C11H14O5 (P21) was studied in HSE06, where its calculated minimum vertical gap between the valence and conduction bands equals 4.67 eV and its calculated SOC-corrected band gap equals 4.67 eV. Within HSE06, FrCrC₂O₆ (R3̄, rhombohedral) is found to have a calculated minimum vertical gap between the valence and conduction bands of 4.73 eV and a calculated SOC-corrected band gap of 4.65 eV. Within r2SCAN+rVV10, Pr₂LaTl₃Te₆ (C2/m, monoclinic) (remark: 4f levels left out) is found to have a calculated minimum vertical gap between the valence and conduction bands of 1.59 eV, a calculated SOC-corrected band gap of 0.79 eV and a calculated smallest direct gap including spin–orbit coupling (SOC) of 1.44 eV. Within HSE06, RbCr(SO4)2 (P-3) is found to have a calculated minimum vertical gap between the valence and conduction bands of 5.04 eV. TlBiMn2O6 (R3) was studied in HSE06, where its calculated minimum vertical gap between the valence and conduction bands equals 1.03 eV and its calculated SOC-corrected band gap equals 0.78 eV. Within r2SCAN, Hf₂ON₂ (Cc, monoclinic) is found to have a calculated minimum vertical gap between the valence and conduction bands of 2.81 eV and a calculated SOC-corrected band gap of 2.77 eV. TiRbCl₃ (C2/m, monoclinic) was studied in HSE06, where its calculated minimum vertical gap between the valence and conduction bands equals 2.39 eV. Within HSE06, C6H9N5O4 (P-1) is found to have a calculated minimum vertical gap between the valence and conduction bands of 4.90 eV and a calculated SOC-corrected band gap of 4.90 eV. Within HSE06, CaCr3(P2O7)2 (P21/c) is found to have a calculated minimum vertical gap between the valence and conduction bands of 3.63 eV. Within r2SCAN, LiMnRuO6 (C2) is found to have a calculated minimum vertical gap between the valence and conduction bands of 0.33 eV. Within r2SCAN, Al₁₂Bi₂Ba₆O₂₇ (R3, rhombohedral) is found to have a calculated minimum vertical gap between the valence and conduction bands of 3.96 eV and a calculated SOC-corrected band gap of 3.39 eV. ordered Cs₀.₇₅K₀.₂₅Au (Pmmm, orthorhombic) was studied in r2SCAN, where its calculated minimum vertical gap between the valence and conduction bands equals 0.99 eV and its calculated SOC-corrected band gap equals 0.76 eV.